Simulation summary

beta-lithium metagallate, +1% equibiaxial strain in (010), other strain components zero
functional: mBJ
harmonic mean of the directional hole effective masses: 1.633 m_0

Li2TiWF12 [R-3m]
functional: PET-MAD-S 1.6+D3(BJ) (machine-learned potential)
atomic volume: 15.3 Å^3/atom

W4MoN5 [P-6m2], +2% biaxial strain in the (0001) plane
functional: LDA
density of states within about 0.2 eV of the Fermi energy: 0.558 states/eV per atom

orthorhombic Zr$_5$TiCr$_4$Ga$_6$ [Amm2]
functional: PBE
a-axis lattice constant: 5.179 Å
b lattice parameter: 13.40 Å
lattice parameter c: 7.857 Å

platinum(IV) selenide, 2D sheet, biaxially strained in plane by -1%
functional: PBEsol
calculated band gap: 1.32 eV

trigonal ScAlN$_2$ [P3m1]
functional: GW (G0W0@LDA)
calculated band gap: 4.11 eV

cubic SrNbO$_3$ [Pm$\bar{3}$m], cell parameters taken from SrTiO$_3$
functional: PBE
calculated band gap: 0.00 eV

Cd2ZnS2Se [Imm2], +3% uniaxial strain along [100]
functional: Stillinger-Weber (force field)
strain energy: 6.663 meV per atom
applied uniaxial stress (σ > 0 for tension): 2.933 GPa

hexagonal Sc$_2$Ta$_2$Al$_3$ [P6/mmm], under biaxial strain of +0.5% in the (0001) plane
functional: PBEsol
a-axis lattice constant: 5.256 Å
lattice parameter c: 5.254 Å
density ρ: 7.038 g/cm³
nearest-neighbor distance averaged over all atoms: 2.711 Å
minimum first-shell distance around Ta: 2.513 Å
maximum first-shell bond length around tantalum: 3.284 Å

monoclinic Sr$_2$CP$_2$Cl$_2$ [C2/m], under biaxial strain of -3% in the (001) plane
functional: PBE
maximum first-shell bond length around phosphorus: 1.643 Å
perpendicular strain ε$_⊥$ along the (001) normal: 3.693 %

aluminium nitride
functional: PET-OMat-S (machine-learned potential)
Hill shear modulus: 123.1 GPa
Hill Young's modulus E$_H$: 303.5 GPa
single-crystal elastic constant C11: 375.5 GPa
single-crystal elastic constant C12: 124.7 GPa
single-crystal elastic constant C13: 85.71 GPa
single-crystal elastic constant C33: 363.3 GPa
lab value: shear modulus 130.8 GPa, Young's modulus 345 GPa (bulk value), C11 410 GPa (wurtzite, 300 K), C12 140 GPa (wurtzite, 300 K), C13 99 GPa, C33 390 GPa (wurtzite, 300 K)

monoclinic Pd$_3$Ni$_5$Si$_8$ [Pm]
functional: MACE-MPA-0 (machine-learned potential)
lowest q = 0 optical phonon frequency ν$_{opt}$ (minus sign if imaginary): 99.69 cm^-1